Task: estimate the r²SCAN result for Sr2ScSbO6 in P21/c.
Answer: formation enthalpy -2.96 eV atom⁻¹

Task: estimate the r2SCAN with spin–orbit coupling result for FeRh2Zn in Fm-3m.
Answer: orbital moment per Fe atom (M ∥ a) 0.050 Bohr magnetons and orbital moment per Rh atom (M ∥ a) 0.022 Bohr magnetons